{"compound": "MgCdZn2SeS3", "space_group": "Cm, no. 8", "method": "DFT (r2SCAN)", "hole mass (harmonic mean over directions) [m_e]": 0.477, "highest zone-centre vibration of the computed cell [cm⁻¹]": 361.3, "energy of mixing from MgCdZn2Se4 and MgCdZn2S4 in the I-42m structure [meV/atom]": 4.330}
{"compound": "SrLa2S2H4", "space_group": "I4/mmm, no. 139", "system": "with the lattice vectors of SrAc2S2H4", "method": "hybrid DFT (HSE06)", "theoretical smallest direct gap [eV]": 2.698}
{"compound": "CaCo2Si2", "space_group": "I4/mmm", "system": "+2.4% biaxial strain in the (001) plane", "method": "hybrid DFT (HSE06)", "theoretical band gap [eV]": 0.00}
{"compound": "zinc-blende SiGe", "system": "[001], [110] shear strain component = +3%", "method": "GLLB-SC", "theoretical smallest direct gap [eV]": 1.963}